{"formula": "amorphous (TiO2)0.726(Nb2O5)0.274", "xc": "r2SCAN+rVV10", "remark": "a learned potential made the glass", "harmonic cV at 100 K [J g⁻¹ K⁻¹]": 0.219, "harmonic cV at 150 K [J g⁻¹ K⁻¹]": 0.343, "harmonic cV at 200 K [J g⁻¹ K⁻¹]": 0.442, "harmonic cV at 250 K [J g⁻¹ K⁻¹]": 0.516, "harmonic cV at 300 K [J g⁻¹ K⁻¹]": 0.571, "harmonic cV at 400 K [J g⁻¹ K⁻¹]": 0.643}
{"formula": "amorphous Si0.93Al0.07O0.587N0.919", "xc": "r2SCAN+rVV10", "remark": "a learned potential made the glass", "harmonic cV at 100 K [J g⁻¹ K⁻¹]": 0.185, "harmonic cV at 150 K [J g⁻¹ K⁻¹]": 0.338, "harmonic cV at 200 K [J g⁻¹ K⁻¹]": 0.478, "harmonic cV at 250 K [J g⁻¹ K⁻¹]": 0.600, "harmonic cV at 300 K [J g⁻¹ K⁻¹]": 0.703, "harmonic cV at 400 K [J g⁻¹ K⁻¹]": 0.859}